Crystal, Symmetry, System, Functional, Remark, Result, expt.
KCuH2, C2/m, -, GGA-PBEsol, -, average volume per atom 15.5 Å³/atom, -
tetragonal NbRh2Zn, I4/mmm, -, revTPSS, -, formation energy from the elements -0.51 eV/atom, -
monoclinic AlPS2Se2, C2, -, PET-OMat-S+D3(BJ) (machine-learned potential), -, lowest zone-centre optic mode frequency (negative when imaginary) 55.65 1/cm, -
hexagonal ZrS2, P6_3mc, same cell size and shape as VS2, optB88-vdW, -, N(E) within ~0.2 eV of EF 0.293 states/eV per atom, -
rhombohedral NiPtF6, R-3, "biaxial ε∥ = +1.5%, (10-10) plane", PBEsol+U, -, net magnetic moment μ 0.25 Bohr magnetons per atom, "unstrained NiPtF6 (LiSbF6 type, R-3): saturation moment per atom 0.136 μB (4.2 K, magnetization vs 1/H)"
tetragonal Pb2CdSnTe4, P4mm, -, vdW-DF3-opt2, -, average volume per atom 32.2 Å³/atom, -
tetragonal CaAgAsO4, I-4, -, AM05, -, calculated band gap Eg 1.77 eV, -
tetragonal Sc4PS4, I4/m, -, r²SCAN, -, 300 K lattice-scattering resistivity in the basal plane 33.62 μΩ·cm; phonon contribution to the c-axis resistivity at 300 K 34.58 μΩ·cm; λ 0.248; electron mean free path λ (300 K) 8.693 nm, -
tetragonal LiCdPTe4, I-4, "ε_[110] = -0.8%, uniaxial", LDA, -, average volume per atom 30.6 Å³/atom, -
hexagonal RbCdCl3, P6_3/mmc, "biaxial ε∥ = +0.75%, (10-10) plane", PET-OMat-S (machine-learned potential), without LO-TO splitting, highest-frequency Γ mode without LO–TO splitting 240 1/cm, -
rhombohedral KNbO3, R3m, "+2% biaxial strain in the (11-20) plane, other dimensions held", r²SCAN, -, strain-induced change in total energy 8.582 meV per atom; half-trace of the in-plane stress tensor (compression negative) 4.908 GPa, -
L12 FePd3, Pm-3m, -, PET-OMat-S (machine-learned potential), without LO-TO splitting, highest-frequency Γ mode without LO–TO splitting 207 1/cm, -
monoclinic Mg2TaN3, C2/m, -, HSE, -, calculated band gap Eg 2.15 eV, -
trigonal ordered Mg0.5Cd0.5S0.25Se0.75, P3m1, -, LDA, -, electron effective mass m* 0.12 m_0, -
monoclinic Cs3KRb2Au3I3, Cm, -, r²SCAN, doubtful, electron effective mass m* 0.57 m_0, -
cubic Sc7In, Fm-3m, -, LDA, without LO-TO splitting, highest-frequency Γ mode without LO–TO splitting 230 1/cm, -